First-principles data

* BaTiO3 in its perovskite form, (111)-oriented film, in-plane lattice constants fixed to those of SrRuO3, space group R3m: HSE06 on r2SCAN+rVV10 geometries (remark: not checked against measurements) computed electronic band gap 3.65 eV
* a 5-layer stack of WS2 in AbA BcB CbC BaB AbA stacking, sites lettered from the bottom, anions in capitals: rev-vdW-DF2 with spin-orbit coupling (remark: not checked against measurements) computed electronic band gap 0.98 eV
* SrTiO3 in its perovskite form, Cc-symmetry film with +1% equibiaxial strain in the (110) plane: DFT (PBEsol) (remark: not checked against measurements) computed electronic band gap 2.06 eV
* (Sc, Nb)-codoped t-ZrO2 (P42/nmc) with dopants on 3.12% and 3.12% of cation sites, respectively, stress-free, Zr30ScNbO64 SQS supercell, one configuration: DFT (PBEsol) (remark: not checked against measurements) computed electronic band gap (counting any defect levels) 3.44 eV
* TiO2 (anatase, 16 f.u.) with Ga on 1 of the Ti sites and Cl on 1 of the O sites, most favorable arrangement found, P1 symmetry, no external stress: HSE06 on r2SCAN+rVV10 geometries (remark: not checked against measurements) computed electronic band gap 3.71 eV
* polar orthorhombic (Pca21) HfO2 with Y on 6.25% of the cation sites, Sc on 6.25% of the cation sites and compensating vacancies on 3.12% of the O sites, stress-free, one quasi-random Hf28Y2Sc2O62 cell, uniform polarization reversal with the polar and spacer layers swapping roles: HSE06 on r2SCAN+rVV10 geometries computed electronic band gap (at the transition state) 5.76 eV
* La-P co-doped m-Hf0.5Zr0.5O2 (P21/c), 6.25 cat% La and 6.25 cat% P, stress-free, Hf14Zr14La2P2O64 SQS supercell, one configuration: DFT (PBEsol) (remark: not checked against measurements) computed electronic band gap (counting any defect levels) 3.61 eV
* zinc blende Al0.75Sc0.25N doped with Hf on 12.5% of cation sites, charge-compensated by cation vacancies on 4.17% of cation sites, stress-free, Al28Sc12Hf6N48 SQS supercell, one configuration: HSE06 on r2SCAN+rVV10 geometries (remark: this method missed its lab check) computed electronic band gap (counting any defect levels) 2.66 eV